First-principles data

amorphous indium gallium oxide with an atomic In:Ga ratio of 3:1, In atom (bonded to 6 O; 2.92 Å from the defect) at interstitial H (charge +1; as a hydroxyl; nearest metals In at 2.7 Å, In at 2.7 Å, In at 2.8 Å, In at 2.9 Å and In at 3.0 Å) by r2SCAN (remark: not checked against measurements; a learned potential made the glass; includes a lasting rearrangement of the glass; without the cell's charged background, about 0.2 eV higher per unit of positive charge; with the core hole its sign may differ) => initial-state In 1s core-level binding energy shift relative to the In average in the defect-free film -0.43 eV, In 1s binding energy shift without final-state effects, relative to the same atom in the absence of the defect 0.06 eV
amorphous indium gallium zinc oxide with an atomic ratio of In:Ga:Zn = 4:1:1, In atom (neighbours O at 2.11, 2.21, 2.22 and 2.23 Å; H at 1.80 Å; nearest metal In at 3.29 Å; 1.8 Å from the defect) at interstitial H (charge -1; as H on metal; nearest metals In at 1.8 Å, In at 3.1 Å, In at 3.4 Å, In at 3.5 Å and In at 3.5 Å) by r2SCAN (remark: not checked against measurements; a learned potential made the glass; usually not the lowest form at this charge; without the cell's charged background, about 0.2 eV higher per unit of positive charge; with the core hole its sign may differ) => initial-state In 1s core-level binding energy shift relative to the In average in the defect-free film -0.13 eV, In 1s binding energy shift without final-state effects, relative to the same atom in the absence of the defect -0.37 eV
amorphous indium zinc oxide with an atomic In:Zn ratio of 2:1, In atom (bonded to 5 O; 3.58 Å from the defect) at an O vacancy with one H 3.1 Å away (charge -1; as H on metal; the missing O was bonded to 3 In; the metals nearest to the vacant site are In at 1.5 Å, In at 2.1 Å, In at 2.4 Å, Zn at 2.4 Å and In at 3.6 Å) by r2SCAN (remark: not checked against measurements; a learned potential made the glass; it may ionize in a larger cell; metals trap two of the electrons, and in HSE06 such forms are almost never as stable as charge +1; includes a lasting rearrangement of the glass; without the cell's charged background, about 0.2 eV higher per unit of positive charge; with the core hole its sign may differ) => initial-state In 1s core-level binding energy shift relative to the In average in the defect-free film 0.30 eV, In 1s binding energy shift without final-state effects, relative to the same atom in the absence of the defect 0.06 eV
amorphous InGaZnO4, In atom (bonded to 5 O; to 6 O without the defect; 2.41 Å from the defect) at an O vacancy holding one H (charge -1; as H on metal; the missing O was bonded to 1 In, 2 Ga and 1 Zn; nearest metals Ga at 1.5 Å, Zn at 1.7 Å, In at 2.4 Å, Ga at 2.5 Å and Ga at 2.9 Å) by r2SCAN (remark: not checked against measurements; a learned potential made the glass; it may ionize in a larger cell; metals trap two of the electrons, and in HSE06 such forms are almost never as stable as charge +1; without the cell's charged background, about 0.2 eV higher per unit of positive charge; with the core hole its sign may differ) => initial-state In 1s core-level binding energy shift relative to the In average in the defect-free film 0.04 eV, In 1s binding energy shift without final-state effects, relative to the same atom in the absence of the defect 0.29 eV
amorphous indium gallium zinc oxide with an atomic ratio of In:Ga:Zn = 10:1:1, In atom (bonded to 5 O; to 6 O without the defect; 2.31 Å from the defect) at an O vacancy (charge 0; the missing O was bonded to 2 In and 1 Ga; nearest metals Ga at 1.5 Å, In at 1.6 Å, In at 2.3 Å, In at 3.2 Å and In at 3.5 Å) by r2SCAN (remark: not checked against measurements; a learned potential made the glass; with the core hole its sign may differ) => initial-state In 1s core-level binding energy shift relative to the In average in the defect-free film 0.35 eV, In 1s binding energy shift without final-state effects, relative to the same atom in the absence of the defect 0.29 eV
amorphous indium gallium zinc oxide with an atomic ratio of In:Ga:Zn = 3:1:1, In atom (bonded to 6 O; 3.29 Å from the defect) at interstitial H (charge -1; as a hydroxyl; nearest metals In at 2.4 Å, In at 2.7 Å, In at 2.7 Å, In at 3.0 Å and Ga at 3.2 Å) by r2SCAN (remark: not checked against measurements; a learned potential made the glass; the structure isn't a minimum in HSE06; it may ionize in a larger cell; metals trap two of the electrons, and in HSE06 such forms are almost never as stable as charge +1; without the cell's charged background, about 0.2 eV higher per unit of positive charge; with the core hole its sign may differ) => initial-state In 1s core-level binding energy shift relative to the In average in the defect-free film -0.07 eV, In 1s binding energy shift without final-state effects, relative to the same atom in the absence of the defect -0.17 eV
amorphous indium gallium zinc oxide with an atomic ratio of In:Ga:Zn = 2:1:3, In atom (bonded to 5 O; 2.99 Å from the defect) at an O vacancy (charge 0; the missing O was bonded to 2 In and 1 Zn; nearest metals In at 1.7 Å, In at 2.2 Å, Zn at 2.4 Å, In at 3.0 Å and In at 3.1 Å) by r2SCAN (remark: not checked against measurements; a learned potential made the glass; with the core hole its sign may differ) => initial-state In 1s core-level binding energy shift relative to the In average in the defect-free film -0.10 eV, In 1s binding energy shift without final-state effects, relative to the same atom in the absence of the defect 0.12 eV
amorphous In-Ga-Zn oxide (In:Ga:Zn = 1:4:1), In atom (bonded to 5 O; to 6 O without the defect; 3.58 Å from the defect) at interstitial H (charge +1; as a hydroxyl; nearest metals Ga at 2.4 Å, Ga at 2.4 Å, Ga at 2.7 Å, In at 3.1 Å and Ga at 3.1 Å) by r2SCAN (remark: not checked against measurements; a learned potential made the glass; without the cell's charged background, about 0.2 eV higher per unit of positive charge; with the core hole its sign may differ) => initial-state In 1s core-level binding energy shift relative to the In average in the defect-free film 0.46 eV, In 1s binding energy shift without final-state effects, relative to the same atom in the absence of the defect 0.40 eV
amorphous indium zinc oxide with an atomic In:Zn ratio of 5:1, In atom (with a share of the trapped electrons; neighbours O at 2.14, 2.21, 2.22 and 2.32 Å; nearest metal In at 2.85 Å; 2.85 Å from the defect) at interstitial H (charge -1; as a hydroxyl; nearest metals Zn at 2.5 Å, In at 2.6 Å, In at 2.9 Å, In at 2.9 Å and In at 3.0 Å) by r2SCAN (remark: not checked against measurements; a learned potential made the glass; it may ionize in a larger cell; metals trap two of the electrons, and in HSE06 such forms are almost never as stable as charge +1; without the cell's charged background, about 0.2 eV higher per unit of positive charge; with the core hole its sign may differ) => initial-state In 1s core-level binding energy shift relative to the In average in the defect-free film 0.52 eV, In 1s binding energy shift without final-state effects, relative to the same atom in the absence of the defect 0.25 eV
amorphous indium gallium oxide with an atomic In:Ga ratio of 1:1, In atom (bonded to 5 O; 3.93 Å from the defect) at an O vacancy with one H 4.3 Å away (charge -1; as H on metal; the missing O was bonded to 1 In and 2 Ga; the metals nearest to the vacant site are Ga at 1.6 Å, Ga at 1.7 Å, In at 1.8 Å, Ga at 2.7 Å and Ga at 4.2 Å) by r2SCAN (remark: not checked against measurements; a learned potential made the glass; metals trap two of the electrons, and in HSE06 such forms are almost never as stable as charge +1; without the cell's charged background, about 0.2 eV higher per unit of positive charge; with the core hole its sign may differ) => initial-state In 1s core-level binding energy shift relative to the In average in the defect-free film 0.02 eV, In 1s binding energy shift without final-state effects, relative to the same atom in the absence of the defect 0.02 eV
In$_{2}$O$_{3}$ with an amorphous structure, In atom (bonded to 5 O; to 6 O without the defect; 2.17 Å from the defect) at an O vacancy holding one H (charge +1; as H on metal; the missing O was bonded to 3 In; nearest metals In at 2.1 Å, In at 2.2 Å, In at 2.3 Å, In at 3.1 Å and In at 3.2 Å) by r2SCAN (remark: not checked against measurements; a learned potential made the glass; without the cell's charged background, about 0.2 eV higher per unit of positive charge; with the core hole its sign may differ) => initial-state In 1s core-level binding energy shift relative to the In average in the defect-free film 0.67 eV, In 1s binding energy shift without final-state effects, relative to the same atom in the absence of the defect 0.43 eV
amorphous indium gallium zinc oxide with an atomic ratio of In:Ga:Zn = 5:1:6, In atom (bonded to 6 O; 2.90 Å from the defect) at interstitial H (charge +1; as a hydroxyl; nearest metals Ga at 2.6 Å, In at 2.7 Å, In at 2.8 Å, In at 2.9 Å and Zn at 3.3 Å) by r2SCAN (remark: not checked against measurements; a learned potential made the glass; without the cell's charged background, about 0.2 eV higher per unit of positive charge; with the core hole its sign may differ) => initial-state In 1s core-level binding energy shift relative to the In average in the defect-free film 0.25 eV, In 1s binding energy shift without final-state effects, relative to the same atom in the absence of the defect 0.35 eV